Calculated properties

[PBEsol ΔSCF on r²SCAN+rVV10 geometries] (-111) face of monoclinic-phase HfO2 hydroxylated to 2.3 terminal and 2.3 bridging OH nm⁻² with 2.3 coadsorbed H2O nm⁻², O atom (bonded to Ru, and to Hf of the surface) of intact adsorbed RuO4, at a coverage of 0.76/nm² (remark: its lab check passed, but had no case like this; a bond of the surface opens; less sure, as electrons probably drifted into a level that the hole pulls down): binding energy E_b of the oxygen 1s level with respect to the vacuum level of the surface without adsorbates (calibrated to one measured line) = 535.32 eV, XPS chemical shift of O 1s from the substrate component = 0.44 eV
[PBEsol ΔSCF on r²SCAN+rVV10 geometries] a-SiO2 with OH coverage of 4.1 nm⁻², surface O atom (bonded to Si, and to Zn of the adsorbate; 0.5 Å below the adsorbate-free surface's top heavy atom; one of 2 alike) beside the adsorbed product of the step O-H* + O-ZnMe* → (O)2Zn* + CH4 (earlier: ZnMe2 binds at O-H and loses Me as CH4), at a coverage of 0.69/nm² (remark: its lab check passed, but had no case like this; one small patch, and a learned potential made the glass; the surface is metastable, as it has a lower form; the product may have lower forms): binding energy E_b of the oxygen 1s level with respect to the vacuum level of the surface without adsorbates (calibrated to one measured line) = 536.97 eV, XPS chemical shift of O 1s from the substrate component = -1.20 eV